Calculated properties

* Cs2PaTeI5 [I4mm, #107]: r2SCAN+rVV10 mh (∥ ab) 2.0 mₑ, c-axis hole effective mass 0.80 mₑ
* FeV6Sb3O24 [R3, #146]: r2SCAN+U mh (∥ ab) 15 mₑ, c-axis hole effective mass 6.9 mₑ
* SrCa2Se3 [Immm, #71]: r2SCAN+rVV10 mh* along b 0.69 mₑ, hole eff. mass (a direction) 0.81 mₑ, c-axis hole effective mass 0.82 mₑ
* HfTaMoO6 [P-31c, #163]: r2SCAN+U mh (∥ ab) 11 mₑ, c-axis hole effective mass 16 mₑ